First-principles data

A free-standing 0.43 nm diameter [110] nanowire of HfN (Fm-3m) (4 atoms per repeat, as Hf2N2) was studied in RPBE on rescaled r2SCAN geometries (remark: this method missed its lab check on elements' work functions; counted from a Fermi level inside its gap), where its WF equals 3.69 eV.
I adsorbed on clean Ru(10-10), coverage 8.7 nm⁻² (0.92 nm² surface cell) was studied in RPBE//r2SCAN+rVV10 (remark: its electronic state is in doubt; r2SCAN+rVV10 missed its lab check on level shifts; r2SCAN+rVV10's magnetism here may be an artefact), where its work function (WF) equals 4.65 eV and its modification-induced work function change, ΔΦ equals 0.08 eV.
bare NbN(100) (0.78 nm² cell) was studied in RPBE//r2SCAN+rVV10, where its work function (WF) equals 3.00 eV.
initially bare Si-Co-Si-trilayer-terminated CoSi2(111) after adsorption of 16.4 Cl per nm² (1.10 nm² surface cell) was studied in rev-vdW-DF2//r2SCAN+rVV10 (remark: a rebuilt layer, which a real surface needn't reach; r2SCAN+rVV10's magnetism here may be an artefact), where its work function (WF) equals 5.87 eV and its modification-induced work function change, ΔΦ equals 0.57 eV.
Cl adsorbed on clean Au(111), coverage 6.9 nm⁻² (0.87 nm² surface cell) was studied in rev-vdW-DF2//r2SCAN+rVV10 (remark: a rebuilt layer, which a real surface needn't reach; r2SCAN+rVV10 missed its lab check on level shifts), where its work function (WF) equals 6.20 eV and its modification-induced work function change, ΔΦ equals 0.75 eV.
Within rev-vdW-DF2, an adlayer of N(CH3)2 on Al/Ru-terminated RuAl(110) (1.01 nm² cell) is found to have a work function Φ at 3.9 nm⁻² of 3.35 eV, a layer-averaged Bader charge of the adsorbates at a surface density of 3.9 nm⁻² of -0.67 e, a work function Φ at 4.9 nm⁻² of 3.26 eV, a layer-averaged Bader charge of the adsorbates at a surface density of 4.9 nm⁻² of -0.37 e, a work function Φ at 5.9 nm⁻² of 3.17 eV and a layer-averaged Bader charge of the adsorbates at a surface density of 5.9 nm⁻² of -0.55 e.
Within rev-vdW-DF2//r2SCAN+rVV10, S adsorbed on clean W(110), coverage 7.1 nm⁻² (0.85 nm² surface cell) (remark: r2SCAN+rVV10 missed its lab check on level shifts) is found to have a work function (WF) of 5.02 eV and a modification-induced work function change, ΔΦ of 0.03 eV.
Within RPBE//r2SCAN+rVV10, N adsorbed on clean Nb(110), coverage 3.3 nm⁻² (0.92 nm² surface cell) (remark: r2SCAN+rVV10 missed its lab check on level shifts) is found to have a work function (WF) of 4.10 eV and a modification-induced work function change, ΔΦ of -0.28 eV.
Within rev-vdW-DF2, CH3O adsorbates on θ-CuAl2(101) with Al/Cu termination (surface cell area 1.41 nm²) (remark: the surface itself rearranges) is found to have a work function Φ at 4.3 nm⁻² of 3.17 eV, a layer-averaged Bader charge of the adsorbates at a surface density of 4.3 nm⁻² of -0.91 e, a work function Φ at 5.7 nm⁻² of 3.21 eV, a layer-averaged Bader charge of the adsorbates at a surface density of 5.7 nm⁻² of -0.89 e, a work function Φ at 8.5 nm⁻² of 2.65 eV and a layer-averaged Bader charge of the adsorbates at a surface density of 8.5 nm⁻² of -0.89 e.
Within r²SCAN, an unsupported nanowire of diameter 0.42 nm with its axis along [100], made of ZrSi2 (zirconium disilicide) (Cmcm) (modeled as a periodic ZrSi2 cell of 3 atoms) (remark: this method missed its lab check on elements' work functions; magnetic here, unlike the bulk, perhaps spuriously) is found to have a WF of 4.03 eV.
(010)-oriented NiSi (Pnma axes, b shortest) with 14.2 oxygen atoms per square nanometer adsorbed on its previously bare surface (1.13 nm² surface cell) was studied in RPBE//r2SCAN+rVV10 (remark: a rebuilt layer, which a real surface needn't reach; the starting surface has a lower form), where its work function (WF) equals 5.31 eV and its modification-induced work function change, ΔΦ equals 0.76 eV.
An unsupported (11-20) film with a thickness of 0.63 nm, made of Pd2Al3 (P-3m1) (thickness of 3 atomic planes) was studied in PBEsol on rescaled r2SCAN geometries (remark: this method missed its lab check on elements' work functions), where its WF equals 4.68 eV.
Within RPBE//r2SCAN+rVV10, I adsorbed on clean Rh(100), coverage 7.0 nm⁻² (1.15 nm² surface cell) (remark: r2SCAN+rVV10 missed its lab check on level shifts; r2SCAN+rVV10's magnetism here may be an artefact) is found to have a work function (WF) of 3.60 eV and a modification-induced work function change, ΔΦ of -1.32 eV.